First-principles data

According to PBEsol, Ga$_{2}$InCo$_{4}$Ru (space group No. 139) has a density of 9.950 g/cm³, a mean distance to the nearest neighbour of 2.504 Å, a lattice constant a of 3.863 Å, a lattice constant c of 26.44 Å, a mean distance from Ga to its 12 nearest neighbours of 2.594 Å and a mean distance from In to its 12 nearest neighbours of 2.651 Å.
According to r2SCAN, CoLa$_{2}$SiGe (space group No. 8) has a formation energy of -0.66 eV/atom.
According to PBEsol, a neutral Sb vacancy (7-fold site) in CaCu6Sb4 (space group P3) (33-atom cell) has a density of states within about 0.4 eV of the Fermi level of 0.327 states/eV per atom.
According to r2SCAN, ZnGdPO (11$\bar{2}$0) (space group No. 166) (5.8 Å slab) has an ionization potential of 4.28 eV.